{"formula": "H adsorbed on clean Cu(111), coverage 13.7 nm⁻²", "case": "0.66 nm² cell", "xc": "r2SCAN+rVV10", "remark": "from a provisional projection", "average per-bond ICOHP of a 3-fold copper-coordinated hydrogen adatom at an fcc site (H–Cu bonds) [eV]": -1.31, "average ICOBI-derived bond order between an added H atom in an fcc hollow and its 3 bonded Cu neighbors": 0.16}